Simulation summary

PBEsol gives LaMoO4 (I41/amd) a ΔHf of -2.61 eV atom⁻¹.
r2SCAN predicts that 1T-hafnium(IV) sulfide (P-3m1) (uniaxial [0001] strain of +1%) has a hole effective mass (harmonic mean over directions) of 0.354 m_0.
r2SCAN+rVV10 predicts that rhombohedral Sn3Se5Te (R3) has a calculated band gap of 0.57 eV.
SevenNet-l3i5 (machine-learned potential) gives triclinic Cu2CdSiSeS3 (P1) a ΔHf of -0.47 eV atom⁻¹.
r2SCAN predicts that orthorhombic Al7N3As3Sb (Imm2) has a mass per unit volume of 4.011 g/cm^3, a mean distance to the closest neighbouring atom of 2.178 Å, a unit cell dimension a of 3.641 Å, a unit-cell parameter b of 3.664 Å, a unit-cell edge length c of 35.84 Å and an average distance from the Al site to its first coordination shell of 2.156 Å.
rVV10+SOC gives hexagonal BaSn2 (P6/mmm) a near-Fermi-level density of states (DOS, window half-width ≈ 0.2 eV) of 0.529 states/eV per atom.
r2SCAN gives monoclinic KLaNb2O6 (C2/m) an average of the 5 shortest interatomic distances from the Nb site of 2.007 Å.
DD-PBE0 predicts that orthorhombic CS2 (carbon bisulfide) (Pbcn) has a calculated band gap of 5.60 eV.
SevenNet-l3i5 (machine-learned potential) gives rhombohedral Cd7PbS7Se (R3m) (remark: without LO-TO splitting) a highest optical phonon frequency at Γ of 268 cm⁻¹.
HSE06 predicts that A15 V3Ir (Pm-3n) (remark: doubtful: it includes the strain energy of another functional's geometry) has a ΔHf of -0.66 eV atom⁻¹.
HSE06 predicts that orthorhombic Cu2ZnSnS4 (copper zinc tin sulphide) (Ama2) (+2.4% [100] uniaxial strain, lateral dimensions fixed) has a calculated band gap of 0.00 eV.
r2SCAN+rVV10 gives trigonal ordered W0.5Mo0.5AsBr (P3m1) (+2% biaxial strain in (0001), no Poisson relaxation) an electron band mass of 0.60 m_0.
LDA predicts that tetragonal Hf3RuRh2 (P4/mmm) has a near-Fermi-level density of states (DOS, window half-width ≈ 0.2 eV) of 0.791 states/eV per atom.
PET-OMat-S+D3(BJ) (machine-learned potential) gives rhombohedral MgAl2S4 (magnesium thioaluminate) (R-3m) a bulk modulus of 46 GPa.
HSE03 gives CdSe (Fm-3m) (remark: doubtful) a calculated band gap of 0.20 eV. As measured, CdSe (phase not stated) has a band gap of 1.7 eV (bulk macrocrystals).
PBEsol+DMFT predicts that MnTe2 (P63mc) has a calculated band gap of 0.00 eV.
SCAN gives CaNi2As2 (P4/nmm) (-4.5% biaxial strain in the (001) plane) (remark: doubtful: the k-mesh, or the interpolation on it, may be too coarse) a near-Fermi-level density of states (DOS, window half-width ≈ 0.2 eV) of 0.540 states/eV per atom.
PBEsol predicts that tetragonal CrRh12Zn3 (P4/mmm) has a mass per unit volume of 11.54 g/cm^3, a mean distance to the closest neighbouring atom of 2.639 Å, a unit cell dimension a of 3.755 Å, a unit-cell edge length c of 15.13 Å and an average of the 12 shortest interatomic distances from the Rh site of 2.662 Å.
r2SCAN+SOC gives orthorhombic CsCN (caesium cyanide) (Pmmn) a calculated band gap of 5.38 eV.
PBEsol predicts that orthorhombic ordered HfPdSi0.5Ge1.5 (Amm2) has an atomic volume of 16.8 Å³ per atom.
TPSS predicts that orthorhombic ordered In0.8Ga0.2P0.2As0.8 (Imm2) (remark: doubtful: it includes the strain energy of another functional's geometry) has a ΔHf of -0.21 eV atom⁻¹.
MACE-MPA-0 (machine-learned potential) predicts that orthorhombic Ta5CrMn6 (Immm) has a ΔHf of -0.21 eV atom⁻¹.
HSE06 predicts that tetragonal PbHgZnTe3 (I4mm) has a near-Fermi-level density of states (DOS, window half-width ≈ 0.2 eV) of 0.395 states/eV per atom.
PBEsol predicts that trigonal ordered CdS0.25Te0.75 (P3m1) has a ΔHf of -0.40 eV atom⁻¹.